Simulation summary

r²SCAN gives Ti3MoGa (C2/m) a calculated energy band gap of 0.00 eV.